DFT results

HSE06@PBE gives Ga2PAs (Pm) (+2.4% biaxial strain in the (010) plane) a computed min. direct gap of 1.571 eV. Measurements on GaP0.5As0.5 (alloy, F-43m) find a smallest direct gap of 2.04 eV (polycrystal, 1e+17 carriers per cm³, 300 K, electroreflectance).
HSE06@PBE gives Na2Si2O5 (Ccc2) ((001) in-plane biaxial strain of +1%, no out-of-plane cell relaxation) a computed min. direct gap of 6.298 eV.
r²SCAN gives AlB3P4 (P-43m) (+0.5% uniaxial strain along [111]) a computed min. direct gap of 1.076 eV.
PBE predicts that CaSnPbCl6 (P312) ((0001) in-plane biaxial strain of +2.4%, no out-of-plane cell relaxation) has a computed min. direct gap of 2.928 eV.
GLLB-SC predicts that Cd2ZnCl6 (P-3m1) has a computed min. direct gap of 6.049 eV.
HSE06@PBE gives PbSnO2 (P4/nmm) a computed min. direct gap of 2.577 eV.
PBE+D3 predicts that LiC (Immm) ((001) in-plane biaxial strain of +2.4%, no out-of-plane cell relaxation) has a computed min. direct gap of 3.684 eV.
revPBE predicts that zinc blende GaP (F-43m) has a computed min. direct gap of 2.002 eV. Experimentally, GaP (F-43m) has a smallest direct gap of 2.74 eV (approximate).
SCAN predicts that RbLuSe2 (R-3m) (uniaxial strain ε = +1.5% along [0001]) has a computed min. direct gap of 2.921 eV.
HSE06@PBE predicts that ZnBi2SnO6 (R3) (uniaxial strain ε = +1.5% along [11-20]) has a computed min. direct gap of 4.514 eV.
PBEsol predicts that ordered RuGe0.25Si0.75 (R3) (uniaxial strain ε = +0.75% along [0001]) has a computed min. direct gap of 0.266 eV.
PBEsol predicts that Li2VBiO6 (R3) ((0001) biaxial strain, ε = +1%) has a computed min. direct gap of 1.197 eV.
PBEsol gives zinc blende CdS (F-43m) (at 4 GPa) a computed min. direct gap of 1.123 eV. Measurements on CdS (cubic, F-43m) at ambient pressure find a band gap of 2.5 eV (298 K).
HSE06@PBE predicts that inverse spinel Zn2SnO4 (Imma) has a computed min. direct gap of 2.813 eV.
HSE06 predicts that BaZnFeH6 (F-43m) has a computed min. direct gap of 2.588 eV.
PW91 gives Ti2N2O (Cmc21) a computed min. direct gap of 2.188 eV.